Formula & Method & Valence-band edge of the film above that of the substrate [eV] & Conduction-band edge of the film above that of the substrate [eV] & lab value \\
\hline
MgSe(100) [Fm$\bar{3}$m] deposited on Ca$_{2}$ZnN$_{2}$(001) [I4/mmm] & r2SCAN+rVV10 with HSE06 band edges & -1.63 & -0.690 & - \\
SnSe(010) [Cmcm] deposited on SiB$_{3}$(100) [Imma] & r2SCAN+rVV10 with HSE06 band edges & 1.19 & -0.512 & - \\
Y$_{2}$Si$_{2}$O$_{7}$(010) [C2/m] deposited on CuInSe$_{2}$(110) [I$\bar{4}$2d] & r2SCAN+rVV10 with HSE06 band edges & -2.46 & 3.42 & - \\
Cs$_{2}$PbCl$_{6}$(111) [Fm$\bar{3}$m] deposited on YOF(0001) [R$\bar{3}$m] & r2SCAN+rVV10 with HSE06 band edges & -0.751 & -4.99 & - \\
CdSe(100) [F$\bar{4}$3m] deposited on Si(100) [Fd$\bar{3}$m] & r2SCAN+rVV10 with HSE06 band edges & -0.712 & -0.437 & the interface of Si with CdSe: valence band offset 1.2 eV (Si's edge is the higher, amorphous Si on cleaved CdSe, staggered gaps, photoemission), conduction band offset 0.57 eV (in size, amorphous Si on cleaved CdSe, staggered gaps, photoemission) \\
P42/mnm MgF2(100) on I-42d AgGaTe2(110) & r2SCAN+rVV10 with HSE06 band edges & -6.01 & 2.57 & - \\
Fm-3m Li2Te(110) on I-42d CuGaSe2(110) & r2SCAN+rVV10 with HSE06 band edges & -0.415 & 1.14 & - \\
I4/mcm TlInTe2(110) on P42/mnm SnO2(110) & r2SCAN+rVV10 with HSE06 band edges & 3.21 & 1.27 & - \\
InGaO$_{3}$(0001) [P6$_{3}$/mmc] deposited on ZnSnF$_{6}$(01$\bar{1}$2) [R$\bar{3}$] & r2SCAN+rVV10 with HSE06 band edges & 2.17 & -0.857 & - \\
CdP$_{2}$(100) [Pna2$_{1}$] deposited on InP(100) [F$\bar{4}$3m] & r2SCAN+rVV10 with HSE06 band edges & -0.152 & 0.583 & - \\
CdS(110) [F$\bar{4}$3m] deposited on IrAs$_{3}$(110) [Im$\bar{3}$] & r2SCAN+rVV10 with HSE06 band edges & -1.98 & -0.594 & - \\
La$_{2}$Pd$_{2}$O$_{5}$(100) [P4$_{2}$/m] deposited on WSe$_{2}$(0001) [P6$_{3}$/mmc] & r2SCAN+rVV10 with HSE06 band edges & -0.480 & 0.965 & - \\